DFT results

## Au5Sn (R32), -0.75% biaxial strain in the (0001) plane
DFT-r2SCAN results
remark: doubtful: the k-mesh, or the interpolation on it, may be too coarse
strain perpendicular to the (0001) plane: 0.927 %

## LaLuO3 (P3m1, No. 156), biaxial ε∥ = +0.8%, (0001) plane
DFT-PBEsol results
strain perpendicular to the (0001) plane: -0.917 %